crystal  symmetry  case  method  remark  result
monoclinic HfO2  P21/c  Nb on Hf's site next to Si on Hf's site, net spin 1 μB at charge 0 and 2 μB at charge -1, in a metastable form at charge -1  HISS  the host also self-traps holes; such values missed their lab check  emission width at 0 K (hole capture at charge -1) 0.58 eV
ordered Hf₀.₅Zr₀.₅O₂  Pc, monoclinic  (W_Hf + Hᵢ) complex, net spin moment: 1 μB for charge 0, 2 μB for charge -1, metastable defect configuration for charge 0  DD-r2SCAN  such values missed their lab check  emission width at 0 K (electron capture at charge 0) 0.56 eV
ZrSiO₄  I4₁/amd, tetragonal  V_Si, net magnetization 1 μB (q = -3), 0 μB (q = -4)  DFT-r2SCAN  one charge is never the lowest (negative U); such values missed their lab check  emission width at 0 K (electron capture at charge -3) 0.62 eV; emission width at 0 K (hole capture at charge -4) 0.43 eV
β-Si₃N₄  -  (Al_Si + Si_N) complex, 3-coordinate N site, mean N–Si bond length 1.74 Å, spin-only moments 0 μB (charge 0) and 1 μB (charge -1), charge 0 in a higher-lying local minimum  DD-r2SCAN  a lower electronic state was found; one charge is never the lowest (negative U); the pair isn't bound at some charges; such values missed their lab check  emission width at 0 K (electron capture at charge 0) 0.62 eV; emission width at 0 K (hole capture at charge -1) 0.55 eV
α-quartz SiO₂  P3₂21, trigonal  (Ge_Si + V_O) complex, net spin moment: 1 μB for charge +1, 0 μB for charge 0, metastable defect configuration for charge 0  DFT-HSE06  one charge is never the lowest (negative U); such values missed their lab check  emission width at 0 K (electron capture at charge +1) 0.66 eV; emission width at 0 K (hole capture at charge 0) 0.62 eV
diamond-cubic Ge  Fd-3m  Al on Ge's site next to S on Ge's site, net spin 0 μB at charge +1 and 1 μB at charge 0  DD-r2SCAN  depends on the cell's size; such values missed their lab check  emission width at 0 K (electron capture at charge +1) 0.05 eV; emission width at 0 K (hole capture at charge 0) 0.06 eV
alpha-Al2O3  R-3c  Y on Al's site next to a vacancy of O, net spin 1 μB at charge +3 and 0 μB at charge +2  HISS  such values missed their lab check  emission width at 0 K (electron capture at charge +3) 0.82 eV
monoclinic Ga₂O₃  -  Sr_Ga, 6-fold O-coordinated Ga site, mean distance 2.00 Å, total magnetic moment 1 μB for q = 0 and 0 μB for q = -1  HISS  the same atoms are lower as another defect; such values missed their lab check  emission width at 0 K (electron capture at charge 0) 0.59 eV
wurtzite GaN  P63mc  Ca on Ga's site next to Mn on Ga's site, net spin 2 μB at charge +1 and 3 μB at charge 0  HISS  such values missed their lab check  emission width at 0 K (electron capture at charge +1) 0.55 eV
ZB GaAs  -  F_As, net magnetization 0 μB (q = +2), 1 μB (q = +1)  HISS  one charge is never the lowest (negative U); such values missed their lab check  emission width at 0 K (electron capture at charge +2) 0.10 eV; emission width at 0 K (hole capture at charge +1) 0.22 eV
monoclinic ZrO₂  P2₁/c, monoclinic  vanadium-for-Zr substitution, net magnetization 2 μB (q = -1), 3 μB (q = -2)  DFT-r2SCAN  the host also self-traps holes; such values missed their lab check  emission width at 0 K (hole capture at charge -2) 0.49 eV
HfSiO4  I41/amd  Co on Hf's site, net spin 4 μB at charge -1 and 3 μB at charge -2  DFT-r2SCAN  such values missed their lab check  emission width at 0 K (electron capture at charge -1) 0.52 eV; emission width at 0 K (hole capture at charge -2) 0.49 eV
w-AlN  -  Re_Al, net spin moment: 5 μB for charge -1, 4 μB for charge -2, metastable defect configuration for charge -2  HISS  such values missed their lab check  emission width at 0 K (hole capture at charge -2) 0.45 eV
rutile TiO₂  P4₂/mnm, tetragonal  Re_Ti, net magnetization 3 μB (q = 0), 4 μB (q = -1)  DD-r2SCAN  the spin is unsure; depends on the cell's size; the host also self-traps holes; such values missed their lab check  emission width at 0 K (hole capture at charge -1) 0.51 eV
antiferrodistortive SrTiO₃  -  Tc_Ti, net magnetization 1 μB (q = +2), 2 μB (q = +1)  HISS  depends on the cell's size; may include a distortion of the host itself; such values missed their lab check  emission width at 0 K (electron capture at charge +2) 0.59 eV
GaSb-I  -  Sb_Ga, net magnetization 0 μB (q = +2), 1 μB (q = +1)  DFT-r2SCAN  such values missed their lab check  emission width at 0 K (electron capture at charge +2) 0.07 eV
zinc-blende InP  F4̄3m, cubic  Sb_In, net magnetization 0 μB (q = +2), 1 μB (q = +1)  DD-r2SCAN  such values missed their lab check  emission width at 0 K (electron capture at charge +2) 0.20 eV; emission width at 0 K (hole capture at charge +1) 0.19 eV
3C-SiC  -  W_Si, net magnetization 1 μB (q = +1), 2 μB (q = 0)  HISS  such values missed their lab check  emission width at 0 K (hole capture at charge 0) 0.42 eV
cubic diamond (C)  -  (Al_C + V_C) complex, net magnetization 1 μB (q = 0), 2 μB (q = -1)  DFT-HSE06  such values missed their lab check  emission width at 0 K (electron capture at charge 0) 0.22 eV; emission width at 0 K (hole capture at charge -1) 0.22 eV
zinc-blende AlAs  F-43m  Al on As's site, net spin 3 μB at charge +1 and 2 μB at charge 0  HISS  such values missed their lab check  emission width at 0 K (hole capture at charge 0) 0.22 eV
cuprite Cu₂O  -  Mg_Cu, net magnetization 0 μB (q = +1), 1 μB (q = 0)  HISS  it has rearranged away from the named sites; such values missed their lab check  emission width at 0 K (electron capture at charge +1) 0.15 eV; emission width at 0 K (hole capture at charge 0) 0.19 eV
tetragonal GeO₂  -  Ag_Ge, net magnetization 1 μB (q = 0), 2 μB (q = -1)  DD-r2SCAN  such values missed their lab check  emission width at 0 K (electron capture at charge 0) 0.67 eV; emission width at 0 K (hole capture at charge -1) 0.59 eV
wurtzite ZnO  -  (N_O + V_Zn) complex, net magnetization 2 μB (q = -1), 1 μB (q = -2)  DFT-r2SCAN  one charge is never the lowest (negative U); such values missed their lab check  emission width at 0 K (hole capture at charge -2) 0.30 eV
diamond cubic Si  Fd3̄m, cubic  (Sb_Si + Cᵢ) complex, net magnetization 0 μB (q = +1), 1 μB (q = 0)  DD-r2SCAN  such values missed their lab check  emission width at 0 K (electron capture at charge +1) 0.05 eV; emission width at 0 K (hole capture at charge 0) 0.13 eV
zinc-blende GaP  F4̄3m, cubic  V_Ga, net magnetization 2 μB (q = -1), 1 μB (q = -2)  DFT-r2SCAN  such values missed their lab check  emission width at 0 K (hole capture at charge -2) 0.12 eV
bixbyite Sc₂O₃  -  Zr_Sc, 6-fold O-coordinated Sc site, mean distance 2.12 Å, total magnetic moment 1 μB for q = 0 and 0 μB for q = -1  DFT-HSE06  one charge is never the lowest (negative U); such values missed their lab check  emission width at 0 K (hole capture at charge -1) 0.56 eV
Si₂N₂O  Cmc2₁, orthorhombic  Cr_Si, net magnetization 1 μB (q = +1), 2 μB (q = 0)  HISS  such values missed their lab check  emission width at 0 K (electron capture at charge +1) 0.66 eV
InGaZnO4  P2/m  N on O's site next to Si on Ga's site, with its cations ordered, on the O site with 2 Ga + 2 Zn neighbours at a mean 2.03 Å, net spin 1 μB at charge +3 and 0 μB at charge +2  DD-r2SCAN  the pair isn't bound at some charges; such values missed their lab check  emission width at 0 K (electron capture at charge +3) 0.54 eV
CuAu-I ordered In₀.₅Ga₀.₅As  -  Pd_Ga, net magnetization 1 μB (q = 0), 0 μB (q = -1)  DFT-HSE06  such values missed their lab check  emission width at 0 K (electron capture at charge 0) 0.08 eV; emission width at 0 K (hole capture at charge -1) 0.09 eV
zinc-blende BAs  -  Bi_B, net magnetization 0 μB (q = +2), 1 μB (q = +1)  DD-r2SCAN  such values missed their lab check  emission width at 0 K (electron capture at charge +2) 0.13 eV; emission width at 0 K (hole capture at charge +1) 0.13 eV
bixbyite Y₂O₃  -  Sn_Y, 6-fold O-coordinated Y site, mean distance 2.28 Å, total magnetic moment 0 μB for q = +1 and 1 μB for q = 0  DFT-HSE06  one charge is never the lowest (negative U); the host also self-traps holes; such values missed their lab check  emission width at 0 K (hole capture at charge 0) 0.69 eV
hexagonal La₂O₃  P3̄m1, trigonal  Co_La, net magnetization 6 μB (q = +2), 5 μB (q = +1)  HISS  the same atoms are lower as another defect; the spin is unsure; a lower electronic state was found; such values missed their lab check  emission width at 0 K (electron capture at charge +2) 0.48 eV